DFT results

| formula | space group | system | method | remark | result | experiment |
|---|---|---|---|---|---|---|
| cubic BaZrO3 | Pm-3m | started as R3m | r²SCAN | - | calculated band gap 3.74 eV | band gap = 5.3 eV (cubic perovskite) |
| In4SbAs3 | P3m1 | -1.6% biaxial strain in the (0001) plane | GFN1-xTB (tight binding) | - | V/N 29.1 A^3/atom | - |
| orthorhombic NiGe | Pnma | -2.25% uniaxial strain along [100], other dimensions held | PET-OMat-S (machine-learned potential) | - | strain energy 4.465 meV atom⁻¹; uniaxial stress σ (positive in tension) -4.776 GPa | - |
| Al4P2AsSb | Pmm2 | - | GFN1-xTB (tight binding) | without LO-TO splitting | top zone-centre optical mode 409 cm^-1 | - |